Calculated properties

Q: What does HISS give for a Zn_Sn center in AuIn3SnSb (Pmm2, orthorhombic) (1 out of 4)?
A: The DOS near EF (about ±0.4 eV) is 0.342 states/eV per atom.

Task: estimate the r2SCAN meta-GGA result for a neutral Mg vacancy (11-fold site) in Mg5RhAg (P4/mmm) (28-atom cell).
Answer: DOS near EF (about ±0.4 eV) 0.374 states/eV per atom

Q: What does HSE06 hybrid DFT give for Sr2AgGeSi2 (Fmmm)?
A: The DOS near EF (about ±0.4 eV) is 0.145 states/eV per atom.

Task: estimate the rVV10 result for a Cd_Sn center in alpha-tin monoxide (1 out of 16).
Answer: DOS near EF (about ±0.4 eV) 0.050 states/eV per atom

Task: estimate the HSE12 result for Pb substituting for Sb in Hf2GeSb (R3m) (1 in 13).
Answer: DOS near EF (about ±0.4 eV) 0.394 states/eV per atom

Q: What does optB88-vdW give for an Al_B center in dinickel boride (Ni2B) (I4/mcm, tetragonal) (doped with 12.5% aluminum)?
A: The DOS near EF (about ±0.4 eV) is 0.672 states/eV per atom.

Task: estimate the vdW-DF-C09 result for a neutral Sc vacancy (site 1 of 4) in Sc9HfAl2 (P4/mmm) (24-atom cell).
Answer: DOS near EF (about ±0.4 eV) 1.375 states/eV per atom

Task: estimate the OFR2 result for Y8AuGe5 (I-4, tetragonal).
Answer: DOS near EF (about ±0.4 eV) 0.526 states/eV per atom